Calculated properties

crystal; symmetry; case; expt.; method; remark; result
gaseous AlH(OMe)2; -; name: hydridodimethoxoaluminium; -; ωB97M-V without VV10//ωB97X-D3(BJ); -; electric dipole moment 1.06 D
4H-SiC; P63mc; vacancy of Si next to interstitial H, 4H polytype, charge -1, C3v symmetry, local vibrational mode: the 3rd highest of 3, mostly of atoms other than the defect's H, in a phonon gap; -; RPBE at r²SCAN's lattice; "its lab check passed, but had no case like this; the ground state's spin is unsure"; harmonic wavenumber ν̃ 650 cm⁻¹
the reaction IrH(PF3)4(g) + 1/16 chd(g) → Ir(s) + 4 PF3(g) + 3/8 CH4(g); -; chd: 1,3-cyclohexadiene; -; optB88-vdW//rev-vdW-DF2; this method missed its lab check, putting depositions too far uphill; "reaction energy without zero-point or thermal corrections 1.58 eV; ΔG at 200 °C with each gas at 1 bar -1.15 eV; ΔG at 300 °C with each gas at 1 bar -1.67 eV; ΔG at 400 °C with each gas at 1 bar -2.18 eV"
hydroxylated (101) surface of α-cristobalite SiO2, 4.9 OH nm⁻², all single silanols; -; "reaction O-Hf(MeCp)2(OMe)* + H2S → O-Hf(MeCp)2(SH)* + MeOH (co-reactant's ligand exchange; following O-H* + Hf(MeCp)2Me(OMe) → O-Hf(MeCp)2(OMe)* + CH4; the grafted Hf is bonded to one O of the surface), 1.63 nm² slab cell"; -; r²SCAN+rVV10; not checked against measurements; "adsorption energy before reaction, E(adsorbed) − E(separated) -0.46 eV; reaction energy after desorption of the gaseous product, relative to the separated reactants 0.21 eV; energy of the separated products relative to the separated reactants, at the best site found 0.15 eV; energy of the adsorbed products relative to the separated reactants, before desorption -0.38 eV; energy needed to release the adsorbed product into the gas phase 0.59 eV"
cubic C; Fd-3m; -; thermal conductivity = 2000 W/(m K) (diamond, 293 K); r²SCAN + Boltzmann transport (3- and 4-phonon and isotope scattering); only informally compared with measurements; "κph at T = 200 K 5080 W/(m·K); κph at room temperature 2340 W/(m·K); κph at T = 400 K 1590 W/(m·K); κph at T = 600 K 983 W/(m·K)"
wurtzite Al0.75Sc0.25N with substitutional Zn (2.08% of cations) and substitutional O (2.08% of anions); -; σ = 0, monodomain, single SQS configuration, Al35Sc12ZnN47O; -; HSE06; not checked against measurements; "stiffness coefficient C11 328 GPa; stiffness coefficient C12 145 GPa; stiffness coefficient C13 129 GPa; stiffness coefficient C33 246 GPa; stiffness coefficient C44 105 GPa"
ZrO2:Sr (Pca2₁, 3.12% cation-site substitution, 1.56% of O sites vacant for charge balance); -; Zr31SrO63 SQS (one configuration), (001) film strained biaxially by -1%, collective polarization reversal, anions crossing the cation planes, Pbcm-mediated; -; r²SCAN+rVV10; -; "volume per cation site at the transition state 33.12 Å^3; calculated energy band gap (at the transition state) 3.83 eV"
Mo-site Nb in free-standing MoSi2N4 single layer; -; -; -; HSE06; such sites, shapes and spins missed their lab check; "overall spin moment when the charge is -1 0.0 μB; nearest-neighbor Nb–N distance in charge state -1 2.10 angstrom; Bader charge of Nb for the defect in charge state -1 2.09 e"